Simulation summary

crystal  case  method  remark  result
bare Ta(110) surface  Ta atom (in Cl3Ta; bonded to 3 Cl, and to 4 Ta of the surface) of reacted TaCl5 (split into Cl3Ta (on Ta) and 2 × Cl (on Ta)), adsorbate coverage of 0.81 per nm²  RPBE ΔSCF on r²SCAN+rVV10 geometries  its lab check passed, but had no case like this; other products may be lower; less sure for a transition metal in a compound  Ta 4f7/2 core-level binding energy (CLBE, Fermi-level reference, aligned to one measured peak) 22.81 eV; Ta 4f7/2 chemical shift referenced to the substrate's own Ta 4f7/2 line 1.24 eV
OH-terminated amorphous InGaZnO4 (6.9 OH nm⁻²)  Ta atom (in C6H19N3OTa; bonded to O and 3 N, and to 2 O of the surface) of the adsorbed product of the step O-Ta(NMe2)4* + H2O → O-Ta(NMe2)3(OH)* + HNMe2 (earlier: Ta(NMe2)5 binds at O-H and loses NMe2 as HNMe2), adsorbate coverage of 0.86 per nm²  r²SCAN ΔSCF on r²SCAN+rVV10 geometries  its lab check passed, but had no case like this; one small patch, and a learned potential made the glass; the surface is metastable, as it has a lower form; its calibration, in a metal, may not carry over; the product may have lower forms; less sure for a transition metal in a compound  Ta 4f7/2 binding energy (referenced to the vacuum level of the adsorbate-free surface, calibrated to one measured line) 30.14 eV
uncovered, distorted (100) face of TaN in its cubic phase  surface Ta atom (bonded to 5 N, and to C of the adsorbate; 0.6 Å below the adsorbate-free surface's top heavy atom; one of 3 alike) beside intact adsorbed hexafluorobutadiene, adsorbate coverage of 0.65 per nm²  RPBE ΔSCF on r²SCAN+rVV10 geometries  its lab check passed, but had no case like this; the thin slab distorts; the surface is metastable, as it has a lower form; the slab is probably too thin, so it may be 0.4 eV off; its calibration, in a metal, may not carry over; at best metastable, as a reacted form is lower  Ta 4f7/2 core-level binding energy (CLBE, Fermi-level reference, aligned to one measured peak) 23.59 eV
bare W(110) surface  Ta atom (in C8H24N4Ta; bonded to 4 N, and to W of the surface) of the adsorbed product of the step Ta(NMe2)5 → Ta(NMe2)4* + NMe2*, adsorbate coverage of 0.88 per nm²  PBEsol ΔSCF on r²SCAN+rVV10 geometries  its lab check passed, but had no case like this; its calibration, in a metal, may not carry over; the product may have lower forms; less sure for a transition metal in a compound  Ta 4f7/2 core-level binding energy (CLBE, Fermi-level reference, aligned to one measured peak) 23.65 eV